DFT results

Formula, Space group, Method, Formation energy from the elements [eV atom⁻¹]
HfZrN2O, I4mm, GGA-PBEsol, -2.29